First-principles data

We ran AM05 on Ba2YTaF12 in C222 (under uniaxial strain of +1% in the [010] direction) (remark: doubtful) and found that its conduction-band effective mass is 7.31 m0. We ran DFT (LDA) on SiGe3O8 in Immm (-1% biaxial strain in the (001) plane) and found that its conduction-band effective mass is 0.32 m0.